Simulation summary

## HCHO adsorbed on Mo(110) precovered with 1.1 PhMe per nm², 1.75 nm² cell
RPBE//rev-vdW-DF2 results
remark: the same calculation in rev-vdW-DF2 missed its lab check on clean surfaces; the clean surface's cell may differ in width
coverage-induced change in adsorption energy from the clean surface (positive if weaker): 0.01 eV

## FE Hf<sub>0.5</sub>Zr<sub>0.5</sub>O<sub>2</sub> (orthorhombic, Pca21, (001) orientation) contacted on both sides by TaN(001) electrodes shorted together, 8 cation planes thick, ordered alloy, rock-salt TaN strained to fit the film, abrupt single-domain model, polarization counted from cubic fluorite
TASK on r2SCAN+rVV10 geometries results
remark: not checked against measurements; the electrode is strained by up to 6.9%
through-thickness electric field in the film (positive along P, negative against it): -3.4 MV/cm

## ferroelectric orthorhombic hafnium oxide, Zr–F defect pair (Zr<sub>Hf</sub>–F<sub>O</sub>), in its lowest form at each charge
DFT-HSE06 results
remark: not checked against measurements
(1+/0) defect level above the top of the valence band: 5.31 eV
linear pressure coefficient of ε(+1/0) − E<sub>VBM</sub>: 15 meV/GPa
d[E<sub>C</sub> − ε(+1/0)]/dP: -6 meV/GPa

## Si-H bond cleavage in SiH(SiH<sub>3</sub>)(OH)-H (Si cluster model) by aqueous HF, 3 further explicit waters, etchant at 1 mol/L, associative path
ωB97M-V/C-PCM//B3LYP-D4 results
remark: this method missed its lab check; in ωB97M-V/SMD it lies below a neighboring minimum, so is no barrier from that side
free energy of TS1 with respect to the isolated reactants at 25 °C (Si–F formation with 2 H transfers): 63.5 kJ mol⁻¹

## complex of one oxygen vacancy and 2 hydrogen atoms near the interface of HfO<sub>2</sub> on Si(001), 1.1 Å into the amorphous HfO2 from interface 1, the upper (001) face of Si against HfO2
DFT-HSE06 results
remark: one site in one model; one charge is only metastable; this method missed its lab check
thermodynamic transition level ε(+2/+1) relative to the Si valence band maximum: 1.79 eV

## transition state of the gas-phase protolysis Ta(N(CH3)2)5 + H2O2 → Ta(N(CH3)2)4(OOH) + HN(CH3)2, singlet path
ωB97X-D3(BJ) results
length of the forming H–N bond: 1.27 Å
Mayer bond order of the forming H-N bond: 0.45

## amorphous silicon oxycarbide with 9% C and no H (modelled as Si42C10O64), reaction Si-C + CH3OH → Si-OCH3 + H-C of one molecule with one Si-C bond, at one 1.93 Å bond picked as typical, with the attacked Si bonded to 2 O and 2 C, and the leaving C to 4 Si at angles of 109°, 113° and 117° to the bond
r2SCAN on r2SCAN+rVV10 geometries results
remark: not checked against measurements; the glass is a bond-switching model; other bonds change too
energy of the molecular precursor state relative to the gas-phase molecule plus the empty glass: -0.49 eV

## 4H-silicon carbide, F–Si defect pair (F<sub>i</sub>–Si<sub>C</sub>), on the quasi-cubic site of C, net spin 1 μB at charge +2 and 0 μB at charge +1, in a metastable form at charge +2
DD-r2SCAN results
remark: one charge is never the lowest (negative U)
(2+/1+) defect level above the top of the valence band: 0.22 eV
(2+/1+) defect level below the bottom of the conduction band: 3.28 eV